DFT results

Q: What does PET-OMAD-S (machine-learned potential) give for ordered Mg0.5Zn0.5Se (space group P3m1)?
A: The average volume per atom is 24.2 Å3/atom.

Q: What does DFT (PBE) give for a (11-20)-oriented WSiC2 surface (space group P63mc) (4.7 Å film)?
A: The γ_surf is 1.97 J m-2.